When yttrium rhodium tin germanide (Y3RhSn3Ge2) in P-62m is calculated with r2SCAN, the ρλ product along the least favorable axis is 23.2 ×10⁻¹⁶ Ω m².